Computed values

Al2YCu3O6 in C2/m / WC (remark: doubtful: it includes the strain energy of another functional's geometry) / energy of mixing from CuAlO2 and CuYO2 in the R-3m structure 75.42 meV/atom